Calculated properties

Formula, Method, Remark, Result
"Cd0.375Mg0.625S0.1875Te0.8125/CdTe heterojunction, (001) orientation, at the in-plane lattice constant of CdTe", HSE06 + SOC, -, conduction band offset ΔEc (positive if lower in Cd0.375Mg0.625S0.1875Te0.8125) -0.339 eV; valence band offset ΔEv (positive if lower in CdTe) -0.374 eV; calculated energy gap of Cd0.375Mg0.625S0.1875Te0.8125 1.979 eV; calculated energy gap of CdTe 1.266 eV
"In0.4375Al0.0625Ga0.5As/Al0.6875Ga0.3125As0.5625P0.4375 heterojunction, (001) orientation, at the in-plane lattice constant of GaAs", HSE06 + SOC, -, conduction band offset ΔEc (positive if lower in In0.4375Al0.0625Ga0.5As) 0.324 eV; valence band offset ΔEv (positive if lower in Al0.6875Ga0.3125As0.5625P0.4375) 0.642 eV; calculated energy gap of In0.4375Al0.0625Ga0.5As 0.922 eV; calculated energy gap of Al0.6875Ga0.3125As0.5625P0.4375 1.888 eV
"HgxZn1−xSe (x = 0.125)/Hg0.4375Zn0.5625S0.9375Se0.0625 heterojunction, (001) orientation, at the in-plane lattice constant of GaAs", HSE06 + SOC, -, conduction band offset ΔEc (positive if lower in Hg0.125Zn0.875Se) -0.586 eV; valence band offset ΔEv (positive if lower in Hg0.4375Zn0.5625S0.9375Se0.0625) 0.397 eV; calculated energy gap of Hg0.125Zn0.875Se 1.847 eV; calculated energy gap of Hg0.4375Zn0.5625S0.9375Se0.0625 1.658 eV
"AlxGa1−xSb (x = 0.25)/GaAs1−xSbx (x = 0.6875) heterojunction, (001) orientation, at the in-plane lattice constant of In0.9375Ga0.0625As", HSE06 + SOC, -, conduction band offset ΔEc (positive if lower in Al0.25Ga0.75Sb) -0.503 eV; valence band offset ΔEv (positive if lower in GaAs0.3125Sb0.6875) 0.004 eV; calculated energy gap of Al0.25Ga0.75Sb 0.914 eV; calculated energy gap of GaAs0.3125Sb0.6875 0.414 eV
"InAs/AlxGa1−xSb (x = 0.6875) heterojunction, (001) orientation, at the in-plane lattice constant of GaSb", HSE06 + SOC, -, conduction band offset ΔEc (positive if lower in InAs) 1.400 eV; valence band offset ΔEv (positive if lower in Al0.6875Ga0.3125Sb) -0.327 eV; calculated energy gap of InAs 0.263 eV; calculated energy gap of Al0.6875Ga0.3125Sb 1.335 eV
BiScO3/KNbO3 on KTaO3(001), a dielectric-dependent hybrid + SOC, this method failed a lab check: barrier for electrons, conduction band offset ΔEc (positive if lower in BiScO3) -1.266 eV
"MgS1−xTex (x = 0.5625)/GaSb heterojunction, (110) orientation, at the in-plane lattice constant of GaSb", HSE06 + SOC, this method failed a lab check: barrier for electrons, conduction band offset ΔEc (positive if lower in MgS0.4375Te0.5625) -0.454 eV
"YScO3/CaHfO3 heterojunction, (001) orientation, at the in-plane lattice constant of CaHfO3", a dielectric-dependent hybrid + SOC, this method failed a lab check: barrier for electrons, conduction band offset ΔEc (positive if lower in YScO3) -0.405 eV
"CaSnO3/KNbO3 heterojunction, (001) orientation, at the in-plane lattice constant of KTaO3", a dielectric-dependent hybrid + SOC, this method failed a lab check: barrier for electrons, conduction band offset ΔEc (positive if lower in CaSnO3) -1.107 eV
Ge/Al0.6875Ga0.3125As0.6875P0.3125 on Ge(110), HSE06 + SOC, this method failed a lab check: barrier for electrons, conduction band offset ΔEc (positive if lower in Ge) 0.088 eV
AlAs0.0625P0.9375/Al0.8125Ga0.1875P on AlP0.875Sb0.125(001), HSE06 + SOC, -, conduction band offset ΔEc (positive if lower in AlAs0.0625P0.9375) 0.077 eV; valence band offset ΔEv (positive if lower in Al0.8125Ga0.1875P) -0.077 eV; calculated energy gap of AlAs0.0625P0.9375 2.060 eV; calculated energy gap of Al0.8125Ga0.1875P 2.060 eV
"AlAs1−xSbx (x = 0.6875)/GaSb heterojunction, (001) orientation, at the in-plane lattice constant of GaSb", HSE06 + SOC, -, conduction band offset ΔEc (positive if lower in AlAs0.3125Sb0.6875) -0.247 eV; valence band offset ΔEv (positive if lower in GaSb) -0.531 eV; calculated energy gap of AlAs0.3125Sb0.6875 1.368 eV; calculated energy gap of GaSb 0.589 eV
"AlxGa1−xAs (x = 0.75)/In0.625Al0.375As0.375P0.625 heterojunction, (001) orientation, at the in-plane lattice constant of GaAs", HSE06 + SOC, -, conduction band offset ΔEc (positive if lower in Al0.75Ga0.25As) -0.071 eV; valence band offset ΔEv (positive if lower in In0.625Al0.375As0.375P0.625) -0.052 eV; calculated energy gap of Al0.75Ga0.25As 1.961 eV; calculated energy gap of In0.625Al0.375As0.375P0.625 1.838 eV
In0.125Al0.875As/In0.0625Al0.125Ga0.8125As on GaAs(001), HSE06 + SOC, -, conduction band offset ΔEc (positive if lower in In0.125Al0.875As) -0.128 eV; valence band offset ΔEv (positive if lower in In0.0625Al0.125Ga0.8125As) -0.382 eV; calculated energy gap of In0.125Al0.875As 1.869 eV; calculated energy gap of In0.0625Al0.125Ga0.8125As 1.359 eV
"Ge/AlAs1−xSbx (x = 0.125) heterojunction, (110) orientation, at the in-plane lattice constant of GaAs", HSE06 + SOC, this method failed a lab check: barrier for electrons, conduction band offset ΔEc (positive if lower in Ge) -0.064 eV
"InP/In0.6875Ga0.3125As0.6875P0.3125 heterojunction, (001) orientation, at the in-plane lattice constant of InAs", HSE06 + SOC, -, conduction band offset ΔEc (positive if lower in InP) -0.318 eV; valence band offset ΔEv (positive if lower in In0.6875Ga0.3125As0.6875P0.3125) -0.285 eV; calculated energy gap of InP 1.008 eV; calculated energy gap of In0.6875Ga0.3125As0.6875P0.3125 0.405 eV